{"compound": "LiB3S5", "space_group": "P1", "method": "DFT-PBEsol", "mean electron effective mass [m_e]": 1.19}